First-principles data

Within PBEsol ΔSCF on r2SCAN+rVV10 geometries, a surface Ir atom (bonded to O and 9 Ir, and to Cl of the adsorbate; 1.2 Å below the adsorbate-free surface's top heavy atom) beside reacted MoOCl4 (split into Cl3MoO (on Ir and O) and Cl (on Ir)) on Ir(111) slab with a p(2×2) array of O adatoms in threefold fcc positions (¼ monolayer) (θ = 0.98 nm⁻²) (remark: its lab check passed, but had no case like this; other products may be lower) is found to have an Ir 4f7/2 core-level binding energy (CLBE, Fermi-level reference, aligned to one measured peak) of 60.74 eV and an Ir 4f7/2 BE shift from the substrate signal of -0.07 eV.